DFT results

omega-Nb [P6/mmm], uniaxial [1-100] strain of +3% | DFT (LDA) (remark: without LO-TO splitting) | top zone-centre optical mode: 198 1/cm
Tl3TeBr [C2/m], +1.5% (100) biaxial strain | hybrid DFT (HSE06) | wavenumber of the lowest-lying optical phonon at the Brillouin zone centre (negative if imaginary): 13.86 1/cm
LiLu2RuO6 [P21/c], -0.8% uniaxial strain along [010] | DFT (PBEsol) (remark: without LO-TO splitting) | top zone-centre optical mode: 675 1/cm
PtPdSe4 [P21/c], +3% biaxial strain in the (001) plane | r2SCAN+rVV10 | E_strained − E_unstrained: 20.12 meV/atom | mean in-plane normal stress in the tension-positive convention: 4.636 GPa
YRuCu [Imma], +2% biaxial strain in the (001) plane | hybrid DFT (HSE06) | V/N: 17.4 Å^3/atom
LaPtIrGe2 [I-4m2] | DFT (PBEsol) | C33: 211.7 GPa | C44: 80.56 GPa | isotropically averaged Drude plasma energy: 3.620 eV | ω_p (basal plane): 3.212 eV | bare c-axis plasma frequency ω_p,c: 4.323 eV | ρ × λ (directional average): 16.51 10⁻¹⁶ Ω m²
In3AlP2As2 [Cmm2] | rev-vdW-DF2 (remark: doubtful: it includes the strain energy of another functional's geometry) | formation enthalpy: -0.27 eV per atom
Sr2Ge3Al5 [P-4m2] | WC (remark: doubtful) | DOS near E_F (about ±0.2 eV): 0.414 states/eV per atom